Calculations on As at the Ge position (As$_{Ge}$) (2-fold site) in C2 Ge2 Si3 Sn1 (Pmm2) (under +3% of biaxial strain in the (001) plane (on the ordered crystal's own axes), 1 in 8) with PET-MAD-S 1.6 (machine-learned potential) yield a ΔE$_{sub}$ of -0.25 eV.

Calculations on a substitutional Si impurity (Si$_{C}$) in C (Fd-3m) (1 in 32) with MACE-MPA-0 (machine-learned potential) yield a ΔE$_{sub}$ of 3.85 eV.

With MACE-MPA-0 (machine-learned potential), we obtain for Al at the Zn position (Al$_{Zn}$) (site 2 of 5) in Mg1 O6 Zn5 (P3m1) (1 in 15) a ΔE$_{sub}$ of -2.87 eV.

Calculations on Ce at the In position (Ce$_{In}$) (5-fold site) in In2 O3 (R3m) (1 in 14) with PET-OMat-S+D3(BJ) (machine-learned potential) yield a ΔE$_{sub}$ of -4.10 eV.

Calculations on As at the Si position (As$_{Si}$) (site 3 of 4) in Pd1 Pt3 Si4 (Pm) (1 in 16) with PET-OMat-S (machine-learned potential) yield a ΔE$_{sub}$ of 0.93 eV.

With PET-MAD-S 1.6 (machine-learned potential), we obtain for Ti at the Ta position (Ti$_{Ta}$) in ordered Ta$_{0.2}$Nb$_{0.8}$N (P-6m2) (1 in 4) a ΔE$_{sub}$ of -1.17 eV.

With DFT-PBE, we obtain for Cd at the Li position (Cd$_{Li}$) in Li1 S3 Sb1 Sr1 (P2$_1$/c) (1 in 4) (remark: doubtful) a ΔE$_{sub}$ of 2.07 eV.

Calculations on Cu at the Zn position (Cu$_{Zn}$) in In1 Lu1 Ni1 Zn1 (F-43m) (1 in 8) with DFT-PBEsol yield a ΔE$_{sub}$ of -0.02 eV.

With DFT (LDA), we obtain for Ge at the Ga position (Ge$_{Ga}$) in Ga1 In3 S1 Se3 (P3m1) (1 in 4) (remark: doubtful: it includes the strain energy of another functional's geometry) a ΔE$_{sub}$ of 1.32 eV.

Calculations on Pb at the In position (Pb$_{In}$) in CuPt-ordered In$_{0.5}$Al$_{0.5}$P (1 in 7) with DFT-PBEsol (remark: doubtful: it includes the strain energy of another functional's geometry) yield a ΔE$_{sub}$ of 1.68 eV.

Calculations on Ti at the Nb position (Ti$_{Nb}$) (site 2 of 3) in C3 Nb3 Ta1 (R3m) (under +1.5% of biaxial strain in the (0001) plane (on the ordered crystal's own axes), 1 in 12) with DFT-PBE yield a ΔE$_{sub}$ of -0.11 eV.

Calculations on Si at the Ga position (Si$_{Ga}$) in CsCl-type IrGa (1 in 16) with SCAN (remark: doubtful: it includes the strain energy of another functional's geometry) yield a ΔE$_{sub}$ of 0.25 eV.